Computed values

CsAuZnSe2 in Cmme by DFT (PBEsol) => incompressibility 23 GPa
ScSbSe3 in P21/m, #11 by DFT (r2SCAN) => incompressibility 24 GPa
GaB3Sb3As in Pmm2, #25 by DFT (PBEsol) => incompressibility 93 GPa
Y4ScInSb6 in Cm, #8 by MACE-MPA-0 (machine-learned potential) => incompressibility 45 GPa
GaLa2Te in Cmcm, #63 by PET-MAD-S 1.6 (machine-learned potential) => incompressibility 50 GPa
ZnPd2Mo in I4/mmm, #139 by DFT (r2SCAN) => incompressibility 202 GPa
Mo2WSi6 in C222 by DFT (PBEsol) => incompressibility 226 GPa
Rh2RuYC in P4/mmm, #123 by DFT (PBEsol) => incompressibility 228 GPa
V2NbSiC4 in P3m1, #156 by MACE-MPA-0 (machine-learned potential) => incompressibility 156 GPa
TlTeS in P1, #1 by MACE-MPA-0 (machine-learned potential) => incompressibility 14 GPa
Zr2Hf2CN in Cmmm, #65 by DFT (PBEsol) => incompressibility 186 GPa
PdIn in Pm-3m by DFT (r2SCAN) => incompressibility 133 GPa
KHSe in R3m by MACE-MPA-0 (machine-learned potential) => incompressibility 17 GPa
Pb2CaSrTeSe2S in Pm, #6 by DFT (PBEsol) => incompressibility 48 GPa
KGaGeSeS3 in P1 by hybrid DFT (HSE06) => incompressibility 23 GPa
Mo2W8NbTa in P-1, #2 by DFT (PBEsol) => incompressibility 294 GPa